elementary step CH<sub>3</sub>NCH* + O* → CH<sub>3</sub>NC* + OH* on Mo(111)
functional: RPBE//rev-vdW-DF2
E<sub>TS</sub> − E<sub>IS</sub>, with the reactants adsorbed separately as the initial state: 0.55 eV

reaction Ir(CH2CHCHCH2)(Cp)* + O* → Ir(CH2CHCHCH2)* + cyclo[CH(O)CHCHCHCH]* on Ir(211)
functional: RPBE//rev-vdW-DF2
remark: the barrier may be far too high, as the path may not begin at the reactant's lowest pose; DFT didn't follow the whole path
E<sub>TS</sub> − E<sub>IS</sub>, with the reactants adsorbed separately as the initial state: 3.92 eV

the reaction Rh(C2H4)2(acac)* + O* → Rh(CH3C(O)CHC(CH2)O)(C2H4)2* + OH* on Rh(211), acac: acetylacetonate
functional: rev-vdW-DF2
remark: this method missed its lab check
E<sub>TS</sub> − E<sub>IS</sub>, with the reactants adsorbed separately as the initial state: 0.90 eV

elementary step CH<sub>3</sub>CHC(O)CHC* + O* → CH<sub>2</sub>CHC(O)CHC* + OH* on Ru(0001)
functional: RPBE//rev-vdW-DF2
E<sub>TS</sub> − E<sub>IS</sub>, with the reactants adsorbed separately as the initial state: 1.31 eV